- free-standing (100) slab of antipolar orthorhombic (Pbca) HfO2 with 6 cation layers, indexed on a 10.0 × 5.2 × 5.0 Å cell, with 3 H2O taken up on each face per 26 Å² cell: r²SCAN+rVV10 (remark: not checked against measurements) mean bond length in cation plane 1 from each surface, averaged over both sides 2.122 Å, mean bond length in cation plane 2 from each surface, averaged over both sides 2.132 Å, mean bond length in cation plane 3 from each surface, averaged over both sides 2.132 Å
- Pbcn ZrO2 (100) slab in vacuum (6 cation layers), indexed on a 5.0 × 5.6 × 5.2 Å cell, in-plane lattice relaxed, with areas as cut, bare: r²SCAN+rVV10 (remark: not checked against measurements; the Pbcn crystal isn't quite a minimum; the film left that phase as it relaxed, and what it became depends on the search) average bond length in cation layer 1 from the surface with the higher vacuum level 2.088 Å, average bond length in cation layer 2 from the surface with the higher vacuum level 2.121 Å, average bond length in cation layer 3 from the surface with the higher vacuum level 2.142 Å, average bond length in cation layer 4 from the surface with the higher vacuum level 2.148 Å, average bond length in cation layer 5 from the surface with the higher vacuum level 2.142 Å, average bond length in cation layer 6 from the surface with the higher vacuum level 2.085 Å